a free-standing (111) film of 6 cation layers cut from polar orthorhombic (Pca21) ZrO2, polar axis c, with 1 × (OH⁻ added on the positive face and H⁺ added on the negative face), doped with 1 Al for Zr and 1 interstitial H per 46 Å² cell, dopants in the outermost cation layer at the polarization's negative face by one-shot HSE06 on r2SCAN+rVV10 orbitals and geometries (remark: the same calculation in r2SCAN+rVV10 missed its lab check; includes a lasting rearrangement of the host) → segregation energy E_seg relative to the slab centre (negative = favourable) -1.240 eV per Al